Simulation summary

With SCAN, we obtain for Ag substituting for Mg (16-fold site) in Mg16ScAl12 (space group I-43m) (1 in 16) (remark: doubtful: it includes the strain energy of another functional's geometry) a ΔE_sub of 0.03 eV.
Calculations on Si substituting for Ga in Sc2GaAlO6 (space group R3) (1 in 4) with r2SCAN meta-GGA yield a ΔE_sub of 0.64 eV.